Pd$_5$Sn (space group #155) was studied in DFT-HSE06, where its bulk modulus equals 167 GPa. Within PBEsol+SOC, TaPt (space group #129) is found to have a calculated band gap of 0.00 eV. Measurements on TaPt (phase not stated) find a band gap of 0 eV (a metal, no gap). TiW2Ru (space group Immm) was studied in PET-MAD-S 1.6 (machine-learned potential), where its volume equals 15.4 Å³ per atom. Within DFT-PBEsol, HfAgNiCu (space group #47) is found to have a transverse speed of sound in a polycrystal of 1.938 km/s and an elastic Debye temperature of 265.4 K. HfRu$_3$B (space group #221) was studied in DFT-r2SCAN, where its lattice constant a equals 4.091 Å, its density equals 11.95 g/cm³ and its mean distance to the nearest neighbour equals 2.215 Å. Cs$_2$Cd$_2$BrCl$_5$ (space group #8) (in the Cs$_2$Pb$_2$BrCl$_5$ lattice) was studied in evGW0@r2SCAN, where its calculated band gap equals 5.17 eV. Within HSE06+D3(BJ), V3S2 (space group I4/mmm) (remark: doubtful: this method may have relaxed the cell to another structure than the given one) is found to have a density of states within about 0.2 eV of the Fermi level of 0.366 states/eV per atom. ScGa2AlN4 (space group Pmm2) (+2% uniaxial strain along [100]) was studied in N12, where its calculated smallest direct gap equals 3.002 eV.